We ran r²SCAN+rVV10 on the point defect Ni(Co) in orthorhombic CoGa₂ in No. 70 (1 in every 12 substituted) and found that its density of states N(E) averaged over approximately EF ± 0.4 eV is 0.538 states/eV per atom.
We ran r2SCAN on tetragonal ordered Hf₀.₈Zr₀.₂Co in No. 123 (remark: doubtful) and found that its density of states N(E) averaged over approximately EF ± 0.2 eV is 0.460 states/eV per atom, its G_VRH is 80.07 GPa, its Young's modulus (Voigt–Reuss–Hill average) is 203.2 GPa, its C11 is 256.8 GPa, its C12 is 91.78 GPa and its C13 is 89.25 GPa.
We ran r²SCAN+D3(BJ) on monoclinic MoVS₃Se in No. 8 and found that its density of states N(E) averaged over approximately EF ± 0.4 eV is 0.500 states/eV per atom.
When the point defect Te(S) (site 1 of 7) in trigonal Hf₃ZrS₇Se in No. 156 (1 in every 28 substituted) is calculated with PET-OMat-S+D3(BJ) (machine-learned potential), the energy of substitution is 1.36 eV.
We ran PET-OMat-S (machine-learned potential) on trigonal InAl₂NAs₂ in No. 156 and found that its ΔEf is -0.33 eV atom⁻¹.
When tetragonal AgCl in No. 136 is calculated with PBEsol, the a is 7.057 Å and the cell length c is 4.279 Å.
We ran HSE06 on monoclinic Co₂Pd₅AuNi₆ in No. 5 and found that its calculated energy band gap is 0.00 eV.
When the point defect H(O) (site 2 of 3) in Ruddlesden–Popper Sr₃Ti₂O₇ (1 in every 14 substituted) is calculated with r2SCAN, the a is 3.926 Å, the cell length c is 20.43 Å, the mean dopant–nearest-neighbour distance is 2.232 Å and the relative change in volume per atom is 1.156 %.
When the (11-20) surface of rhombohedral BaSr₂Mg₂In₂ in No. 166 (thickness t = 5.2 Å) is calculated with r2SCAN, the WF is 2.70 eV.
We ran r2SCAN on the point defect Cd(Ag) in tetragonal Ba₄AgIn in No. 123 (1 in every 4 substituted) and found that its a is 4.230 Å, its cell length c is 15.71 Å, its average distance from the impurity site to the 8 nearest atoms is 3.585 Å and its relative change in volume per atom is 0.904 %.
We ran PBEsol on the neutral point defect V(Ni) (site 1 of 2) in orthorhombic MoPtNi₂ in No. 62 (32 atoms per supercell) and found that its density of states N(E) averaged over approximately EF ± 0.4 eV is 0.814 states/eV per atom.
When orthorhombic Ti₂VO₄ in No. 43 is calculated with SevenNet-l3i5 (machine-learned potential) (remark: doubtful: it relaxed to a cell whose proportions differ from the given one's by over 8%), the lowest zone-center optical phonon frequency (negative if imaginary) is -66.62 cm^-1.